Computed values

compound	symmetry	system	method	remark	result
Au5 F8 In1	I-4m2	-	DFT (PBEsol)	-	ρ_calc 10.19 g/cc; mean NN distance 2.180 Å; a 6.859 Å; lattice parameter c 8.671 Å; d_avg (Au site to first-shell neighbours) 2.833 Å
As1 Ga1 Se4	P-42c	-	rVV10	-	bulk elastic modulus 18 GPa
Nb2 O8 Ti1 V1	Immm	-	DFT (PBEsol)	doubtful: the cell and its end members may not have kept one structure	formation energy referenced to the Cmm2 phases of VNbO4 and TiNbO4 -7.164 meV atom⁻¹
TiSi2C3	P3m1	at 5 GPa	evGW0@r2SCAN	-	computed energy gap 1.79 eV
C1 Si7 Sn2	R3m	(0001) in-plane biaxial strain of -1.5%	MACE-MPA-0 (machine-learned potential)	-	lowest zone-center optical phonon frequency (negative if imaginary) 45.05 cm-1
As2 Br1 Cl1 Sr4	P2/m	-	DFT (PBEsol)	-	lowest zone-center optical phonon frequency (negative if imaginary) 52.20 cm-1
MgSnAsP	I212121	-	r2SCAN meta-GGA	-	ε(0) 11.4
Sc2Nb2SnGe	Imma	-	HSE06 hybrid DFT	doubtful: the cell and its end members may not have kept one structure	formation energy referenced to the P4/nmm phases of ScNbGe and ScNbSn 23.44 meV atom⁻¹
C1 Hf3 N3 Zr1	Pmmm	-	SCAN+rVV10	-	density of electronic states g(E) within roughly 0.2 eV on either side of the Fermi level 0.281 states/eV per atom
SrTlClBr2	P21/m	-	r2SCAN meta-GGA	-	conduction-band effective mass 0.76 m₀
C1 Ta1 V1	Cm	-	DFT (PBEsol)	-	mean atomic volume 12.2 Å³/atom
Au2HgSnS3Te	Cm	-	PET-MAD-S 1.6 (machine-learned potential)	-	bulk elastic modulus 25 GPa
Al4NP2As	R3m	-	mBJ	-	hole eff. mass (directional harmonic avg.) 0.382 m₀
K2NiF6	Fm-3m	-	HSE06 hybrid DFT	-	computed energy gap 4.35 eV
wurtzite GaAs	-	-1.5% (11-20) biaxial strain, out-of-plane dimension fixed	DFT-LDA	-	strain energy E_s 6.151 meV atom⁻¹; average in-plane normal stress (+ tensile, − compressive) -2.987 GPa
Al1 La2 O6 Sc1	P-6m2	-	HSE06 hybrid DFT	-	computed direct band gap 2.881 eV